Compound	System	Functional	Remark	Greatest depth of the Xe (below the host's highest atom, negative above it) [Å]	Closest approach of the projectile to any Pt atom [Å]	Greatest recoil energy of any of the slab's Pt atoms [eV]
bare Pt(111) slab	one impact of a neutral 6.8 eV Xe atom, 30° off-normal incidence, aimed along a line 1.38 Å from one top-layer Pt atom and 1.69 Å from another, substrate temperature 0 K	r²SCAN molecular dynamics	one trajectory, not a mean	-1.62	2.22	1.35